Computed values

DFT (r2SCAN) gives Ca3Mg2Cu2As4 (P-3m1) a K0 of 63 GPa. DFT (r2SCAN) predicts that Cu3Nb2O8 (P-1) has a K0 of 118 GPa. r2SCAN+rVV10 gives KSbSeS (P-1) a K0 of 20 GPa. DFT (r2SCAN) gives Ba5Sr3 (Pmm2) a K0 of 10 GPa. r2SCAN+U gives PbNiO3 (R3c) a K0 of 151 GPa. r2SCAN+U predicts that Cs2NaUCl6 (Fm-3m) has a K0 of 20 GPa. r2SCAN+rVV10 gives C9H9ClN2O2 (P-1) a K0 of 15 GPa. r2SCAN+rVV10 predicts that SnGe2F6 (C2/c) has a K0 of 15 GPa.